Computed values

At the r2SCAN level, a Si dangling bond (backed by two N and one O) with Sb in place of the Si near the interface of SiO2 on Si3N4 (0.7 Å into the a-Si3N4 from interface 2) (remark: one site in one model; the glass itself may hold the carrier; the same calculation in HSE06 missed its lab check) shows a transition level above valence band of amorphous Si3N4 (-1/-2) of 2.93 eV.

At the HSE06 level, vacant N site near the junction of Si3N4 with the (001) surface of Si (interface 2, depth 1.6 Å into a-Si3N4, 3 silicon neighbors) (remark: one site in one model; one charge is only metastable; the glass itself may hold the carrier; this method missed its lab check) shows a transition level above valence band of amorphous Si3N4 (+1/-1) of 3.43 eV, a transition level below conduction band of amorphous Si3N4 (+1/-1) of 1.01 eV, a transition level above valence band of Si (0/-1) of 1.83 eV, a transition level below conduction band of Si (0/-1) of -0.70 eV, a transition level above valence band of amorphous Si3N4 (0/-1) of 3.29 eV and a transition level below conduction band of amorphous Si3N4 (0/-1) of 1.15 eV.

According to HSE06, an N vacancy in the near-interface region of Si3N4 on polar-face Al0.25Ga0.75N (1.2 Å into the amorphous Si3N4 from interface 1, the metal face, (0001), of Al0.25Ga0.75N against Si3N4, at a site bonded to 1 Ga + 2 Si) (remark: one site in one model; the glass itself may hold the carrier; this method missed its lab check) has a transition level above valence band of amorphous Si3N4 (0/-1) of 2.46 eV and a transition level below conduction band of amorphous Si3N4 (0/-1) of 1.98 eV.

According to HSE06, an N vacancy in the near-interface region of Si3N4 on polar-face GaN (GaN (000-1) N-face against Si3N4, interface 2, 6.0 Å into GaN, site bonded to 4 Ga) (remark: one site in one model; a metastable level; this method missed its lab check) has a transition level above valence band of amorphous Si3N4 (+2/+1) of 0.10 eV and a transition level below conduction band of amorphous Si3N4 (+2/+1) of 4.34 eV.